Calculated properties

| formula | space group | case | functional | result |
|---|---|---|---|---|
| Pt2SnTe6 | P-3m1 | ε_[1-100] = -1%, uniaxial | r2SCAN+D3(BJ) | electronic density of states near the Fermi level (within about 0.2 eV) 0.440 states/eV per atom |
| zinc blende SiGe | - | - | LDA (VWN) | calculated min. direct gap 1.383 eV |